Calculated properties

We ran ωB97X-D3(BJ) on the gas-phase ligand exchange CuCl + Si2H6 → CuH + SiH3SiH2Cl and found that its reaction entropy at 298 K and 1 bar is 6.5 J/(mol K) and its zero-point contribution to the reaction enthalpy is -5.6 kJ/mol. We ran ωB97X-D3(BJ) on the metathesis reaction TiI4 + Al(CH3)3 → Ti(CH3)I3 + Al(CH3)2I in the gas phase and found that its reaction entropy at 298 K and 1 bar is 25.3 J/(mol K) and its zero-point contribution to the reaction enthalpy is 0.1 kJ/mol. When the gas-phase abstraction MoH2Cp2 + Cl → MoHCp2 + HCl is calculated with ωB97X-D3(BJ), the reaction entropy at 298 K and 1 bar is 32.1 J/(mol K) and the zero-point contribution to the reaction enthalpy is -7.7 kJ/mol. When the abstraction reaction VCl4 + SiH3 → VCl3 + SiH3Cl in the gas phase is calculated with ωB97X-D3(BJ), the reaction entropy at 298 K and 1 bar is 8.2 J/(mol K) and the zero-point contribution to the reaction enthalpy is 7.8 kJ/mol. When the gas-phase oxidative addition IrCl(CO)2 + NH3 → IrH(NH2)Cl(CO)2 is calculated with ωB97X-D3(BJ), the reaction entropy at 298 K and 1 bar is -159.0 J/(mol K) and the zero-point contribution to the reaction enthalpy is 4.2 kJ/mol. When the O-transfer channel of the gas-phase CuCl + N2O reaction leading to CuOCl + N2 is calculated with ωB97X-D3(BJ), the reaction entropy at 298 K and 1 bar is 14.1 J/(mol K) and the zero-point contribution to the reaction enthalpy is -9.4 kJ/mol. When the gas-phase silylation TaI5 + SiH4 → Ta(SiH3)I4 + HI is calculated with ωB97X-D3(BJ), the reaction entropy at 298 K and 1 bar is 20.7 J/(mol K) and the zero-point contribution to the reaction enthalpy is -3.1 kJ/mol. When the gas-phase ligand exchange Cu(P(CH3)3)Cp + AlH3 → CuH(P(CH3)3) + AlH2Cp is calculated with ωB97X-D3(BJ), the reaction entropy at 298 K and 1 bar is 14.2 J/(mol K) and the zero-point contribution to the reaction enthalpy is 4.7 kJ/mol. We ran ωB97X-D3(BJ) on the gas-phase oxidative addition IrCp(CO) + HI → IrHCpI(CO) and found that its reaction entropy at 298 K and 1 bar is -161.8 J/(mol K) and its zero-point contribution to the reaction enthalpy is 14.5 kJ/mol. When the gas-phase addition MoO2Cl2 + SiH2Cl2 → MoO(SiH2ClO)Cl3 is calculated with ωB97X-D3(BJ), the reaction entropy at 298 K and 1 bar is -167.2 J/(mol K) and the zero-point contribution to the reaction enthalpy is 4.3 kJ/mol. We ran ωB97X-D3(BJ) on the metathesis reaction Si(OCH3)4 + AlH3 → SiH(OCH3)3 + AlH2(CH3O) in the gas phase and found that its reaction entropy at 298 K and 1 bar is 41.8 J/(mol K) and its zero-point contribution to the reaction enthalpy is 6.0 kJ/mol. We ran ωB97X-D3(BJ) on the metathesis reaction PtCl2(CO)2 + Zn(C2H5)2 → Pt(C2H5)Cl(CO)2 + Zn(C2H5)Cl in the gas phase and found that its reaction entropy at 298 K and 1 bar is -0.2 J/(mol K) and its zero-point contribution to the reaction enthalpy is 3.7 kJ/mol.